Simulation summary

Formula	Space group	Functional	Result
Tb6As5	C2/m	r²SCAN	volumetric mass density 7.57 g/cm^3; decomposition energy ΔE_d (compound minus competing phases) 21 meV atom⁻¹; electronic density of states at the Fermi level N(E_F) 0.24 per eV per atom
La3BiS6	R-3	HSE06, with r²SCAN's spin-orbit correction	calculated photodiode E_g 2.42 eV